Computed values

We ran HSE06-D3(BJ)//r2SCAN+rVV10 with a CCSD(T) cluster correction on the etch step (*O)3SiF + HF(g) + HF(g) → (*O)2SiF2 + *OH + HF(g) (HF breaking the Si-O back bond, with a second HF as the proton's relay) on α-quartz SiO$_{2}$(10$\bar{1}$0) surface with 7.6 vicinal Si-OH groups per nm² (1.31 nm² supercell) (remark: r2SCAN+rVV10 missed its lab check on barriers; a lower path may exist; the reference surface relaxed to a lower form) and found that its activation energy E$_{a}$ with respect to the adsorbed reactant state is 2.59 eV, its barrier height relative to the separated reactants is 1.39 eV and its reverse activation energy relative to the adsorbed products is 1.40 eV.